{"formula": "IrMoSi", "sg": "Pnma", "xc": "r²SCAN", "calculated band gap [eV]": 0.00}
{"formula": "pyrochlore La₂O₇Sn₂", "case": "neutral oxygen vacancy (V_O), under oxygen-rich conditions", "xc": "r2SCAN+rVV10", "defect formation enthalpy ΔH_f [eV]": 4.89}
{"formula": "Al₂Cu₂Sr(110) surface", "sg": "I4/mmm", "xc": "r²SCAN", "work function φ [eV]": 3.60}
{"formula": "BiCsO₃", "sg": "P6₃/mmc", "xc": "r²SCAN", "magnetization M [μB/atom]": 0.00}